Calculated properties

CuNiYMg [F-43m], neutral V_{Ni}, 32-atom cell
functional: rMS-RPBEl
density of states within about 0.4 eV of the Fermi level: 0.657 states/eV per atom

Cu2ScSi [Cmcm]
functional: BEEF-vdW
remark: doubtful: it includes the strain energy of another functional's geometry
formation energy: -0.41 eV/atom

W3NbSe5Te3 [P1]
functional: PBEsol+DMFT
largest lasting moment of a d shell in the paramagnet: 0.158 μB
largest instantaneous moment of a d shell: 1.704 μB

Zn4CdS2Se3 [R3m]
functional: GGA-PBEsol
remark: without LO-TO splitting
highest zone-center phonon: 330 cm-1